crystal & system & method & remark & result \\
\hline
a P vacancy near the interface of pseudomorphic In0.5Ga0.5P on GaAs(001) & 0.7 Å into the In0.5Ga0.5P from interface 1, at a site bonded to 3 Ga + 1 In & HSE06 hybrid DFT & one site in one model; one charge is only metastable; not converged with the cell's size; this method missed its lab check & vertical level above valence band of GaAs (charge -1 to -2) 1.72 eV; relaxation energy after the vertical transition (charge -1 to -2) 0.43 eV; vertical level above valence band of GaAs (charge -2 to -1) 0.88 eV; relaxation energy after the vertical transition (charge -2 to -1) 0.41 eV; mass-weighted displacement ΔQ between the charge states (-1/-2) 5.5 amu^½ Å \\
an As vacancy near the interface of Al2O3 on Ga-terminated GaAs(001) & 4.7 Å into the GaAs from interface 1, the upper cation-terminated (001) face of GaAs against Al2O3, at a site bonded to 4 Ga & HSE06 hybrid DFT & one site in one model; a metastable level; the defect moves or rebonds away from this site; this method missed its lab check; includes rebonding & vertical level above valence band of GaAs (charge -1 to -2) 1.62 eV; relaxation energy after the vertical transition (charge -1 to -2) 0.48 eV; vertical level above valence band of GaAs (charge -2 to -1) 0.41 eV; relaxation energy after the vertical transition (charge -2 to -1) 0.73 eV; mass-weighted displacement ΔQ between the charge states (-1/-2) 11.9 amu^½ Å \\
oxygen vacancy near the HfO$_{2}$/GaAs(110) interface & 4.2 Å into the amorphous HfO2 from interface 1, the upper (110) face of GaAs against HfO2, at a site bonded to 4 Hf & HSE06 hybrid DFT & one site in one model; a metastable level; includes a wider rearrangement of the stack; not converged with the cell's size; this method missed its lab check; includes rebonding & vertical level above valence band of GaAs (charge +1 to 0) 1.46 eV; relaxation energy after the vertical transition (charge +1 to 0) 1.34 eV; mass-weighted displacement ΔQ between the charge states (+1/0) 19.3 amu^½ Å \\